First-principles data

At the an optimally tuned hybrid (PBE-based, with a spin-orbit correction) level, PbPtF<sub>6</sub> (R-3m, #166) shows a calculated excess of the least direct gap over the band gap, by the optimally tuned hybrid of 0.39 eV.
At the r2SCAN level, ScTi<sub>3</sub>S<sub>6</sub> (C2/m, #12) shows a volume of 18.8 Å³ per atom.
According to r2SCAN+rVV10, Pm<sub>2</sub>Ac<sub>3</sub>AsS<sub>3</sub> (P3m1, #156) has a formation energy of -1.94 eV per atom.
According to r2SCAN+U, Li<sub>2</sub>FeAlO<sub>4</sub> (P2/m, #10) has a shear modulus of 94 GPa and a Young's modulus of 230 GPa.
At the r2SCAN level, Ni<sub>4</sub>BP (P2<sub>1</sub>/m, #11) shows a density of 7.86 g/cm³, an energy above competing phases of 30 meV/atom, a cohesive energy of 5.09 eV/atom and a states at Fermi level of 0.21 per eV per atom.
At the HSE06 level, CsLiWO<sub>4</sub> (I-4, #82) shows a calculated band gap of 6.30 eV.
At the r2SCAN level, Pd<sub>6</sub>HgAl (P4/mmm, #123) shows a magnetic moment of 0.00 μB per atom.
According to r2SCAN, MoCoNi<sub>6</sub> (P6<sub>3</sub>/mmc, #194) has a formation energy of 0.09 eV per atom.